Computed values

Q: What does ωB97M(2) with measured sublimation enthalpies give for the reaction Ni(acac)2(g) + Si2H6(g) → Ni(s) + 2 SiH3OC(CH3)(CHC(CH3)(O))(g) (acac: acetylacetonate) (remark: the same calculation in ωB97M-V missed its lab check)?
A: The change in enthalpy on reaction, ΔH, at 298 K is -0.63 eV.

Q: What does ωB97M-V with measured sublimation enthalpies give for the reaction Co(iPr-amd)2(g) + CH3CH2OH(g) → Co(s) + 2 HiPr-amd(g) + CH3CHO(g) (HiPr-amd: N,N'-diisopropylacetamidine, iPr-amd: N,N'-diisopropylacetamidinate) (remark: this method missed its lab check)?
A: The change in enthalpy on reaction, ΔH, at 298 K is -0.50 eV.

Task: estimate the ωB97M(2) with measured sublimation enthalpies and rev-vdW-DF2's formation energy of the solid result for RuCl2(CO)3 + 5/3 Al(CH3)3 → RuAl + 2/3 AlCl3 + 5/2 C2H6 + 3 CO, with RuAl solid and all other species gaseous (remark: the same calculation in ωB97M-V missed its lab check).
Answer: change in enthalpy on reaction, ΔH, at 298 K -3.20 eV

Task: estimate the ωB97M-V with measured sublimation enthalpies and rev-vdW-DF2's formation energy of the solid result for the reaction ScCp3(g) + 63/5 Al(CH3)2Cl(g) → Al3Sc(s) + 33/10 AlCp(g) + 63/10 Al(CH3)Cl2(g) + 3/2 H2(g) + 87/5 CH3(g) (remark: this method missed its lab check).
Answer: change in enthalpy on reaction, ΔH, at 298 K 36.04 eV

Task: estimate the ωB97M-V with measured sublimation enthalpies and rev-vdW-DF2's formation energy of the solid result for the reaction Ni(dmap)2(g) + 3 Al(CH3)3(g) → NiAl(s) + 2 Al(dmap)(CH3)2(g) + 5 CH3(g) (dmap: 1-dimethylamino-2-propoxide) (remark: this method missed its lab check).
Answer: change in enthalpy on reaction, ΔH, at 298 K 3.02 eV

Q: What does CCSD(T) with measured sublimation enthalpies and rev-vdW-DF2's formation energy of the solid give for the reaction Sc(MeCp)3(g) + SiH3N(CH3)2(g) → ScSi(s) + 3 cyclo[C(CH2)CHCHCHCH](g) + CH3NCH2(g) + 7/2 H2(g)?
A: The change in enthalpy on reaction, ΔH, at 298 K is 6.62 eV.

Q: What does ωB97M-V with measured sublimation enthalpies give for the reaction Ir(acac)3(g) + 3 chd(g) → Ir(s) + 7/2 C6H6(g) + 6 CH3CHO(g) (acac: acetylacetonate, chd: 1,3-cyclohexadiene) (remark: this method missed its lab check)?
A: The change in enthalpy on reaction, ΔH, at 298 K is 0.31 eV.

Q: What does ωB97M-V with measured sublimation enthalpies and rev-vdW-DF2's formation energy of the solid give for the reaction Ru(acac)2(CO)2(g) + 4 Al(CH3)2Cl(g) + 2 H2(g) → RuAl2(s) + 2 Al(CH3)Cl2(g) + CH3CCC(CH3)O(g) + CH3CHO(g) + CH3CCH(g) + 2 CO(g) + 6 CH3(g) + 2 H2O(g) (acac: acetylacetonate) (remark: this method missed its lab check)?
A: The change in enthalpy on reaction, ΔH, at 298 K is 13.29 eV.

Q: What does ωB97M-V with measured sublimation enthalpies give for the reaction Ru(chd)(CO)3(g) + O3(g) → Ru(s) + C6H6(g) + 3 CO2(g) + H2(g) (chd: 1,3-cyclohexadiene) (remark: this method missed its lab check)?
A: The change in enthalpy on reaction, ΔH, at 298 K is -9.53 eV.

Task: estimate the ωB97M(2) with measured sublimation enthalpies and rev-vdW-DF2's formation energy of the solid result for the reaction 2 Ni(acac)2(g) + 13/2 [AlH(CH3)2]2(g) → Ni2Al3(s) + 4 Al(acac)(CH3)2(g) + 6 Al(CH3)3(g) + 13/2 H2(g) (acac: acetylacetonate) (remark: the same calculation in ωB97M-V missed its lab check).
Answer: change in enthalpy on reaction, ΔH, at 298 K -7.31 eV

Task: estimate the CCSD(T) with measured sublimation enthalpies and rev-vdW-DF2's formation energy of the solid result for the reaction NiCp(NO)(g) + 2/3 Si3H8(g) → NiSi2(s) + 2 C2H2(g) + CO(g) + 5/3 H2(g) + NH3(g).
Answer: change in enthalpy on reaction, ΔH, at 298 K -0.19 eV

Q: What does ωB97M(2) with measured sublimation enthalpies and rev-vdW-DF2's formation energy of the solid give for the reaction Ti(CH3)2Cp2(g) + 4 SiH3Cl(g) → TiSi2(s) + 2 SiCl2(g) + 5 C2H4(g) + 2 CH4(g) (remark: the same calculation in ωB97M-V missed its lab check)?
A: The change in enthalpy on reaction, ΔH, at 298 K is 1.40 eV.

Task: estimate the ωB97M-V with measured sublimation enthalpies result for the reaction 1/3 [CuCl]3(g) + 1/2 CH3CH2OH(g) → Cu(s) + 1/2 CH3CHO(g) + HCl(g) (remark: this method missed its lab check).
Answer: change in enthalpy on reaction, ΔH, at 298 K 0.32 eV

Q: What does ωB97M-V with measured sublimation enthalpies and rev-vdW-DF2's formation energy of the solid give for the reaction 1/2 [CoCl2]2(g) + 3 SiH3CH3(g) → CoSi2(s) + SiCl2(g) + 9/2 H2(g) + 3 CH3(g) (remark: this method missed its lab check)?
A: The change in enthalpy on reaction, ΔH, at 298 K is 4.31 eV.

Task: estimate the ωB97M-V with measured sublimation enthalpies result for the reaction Pt(CH3)2(cod)(g) + 6 H2(g) → Pt(s) + 5/2 C2H4(g) + 5 CH4(g) (cod: 1,5-cyclooctadiene) (remark: this method missed its lab check).
Answer: change in enthalpy on reaction, ΔH, at 298 K -4.40 eV

Task: estimate the CCSD(T) with measured sublimation enthalpies result for the net reaction MoCl4(gas) + 2 BH3(gas) → Mo(solid) + 2 BHCl2(gas) + 2 H2(gas).
Answer: change in enthalpy on reaction, ΔH, at 298 K -3.96 eV